- uncovered (111) face of palladium, surface Pd atom (bonded to 9 Pd, and to O of the adsorbate; 0.1 Å above the adsorbate-free surface's top heavy atom) beside intact adsorbed iPrOH, θ = 0.95 nm⁻²: r2SCAN ΔSCF on r2SCAN+rVV10 geometries Pd 3d5/2 core-level binding energy relative to EF (calibrated against one experimental peak) 334.94 eV, binding energy offset of the palladium 3d5/2 photoemission peak from the substrate's own peak -0.15 eV, initial-state contribution to the Pd 3d5/2 core-level shift relative to the substrate peak -0.16 eV, final-state relaxation term in BE(Pd 3d5/2) − BE(substrate Pd 3d5/2) 0.01 eV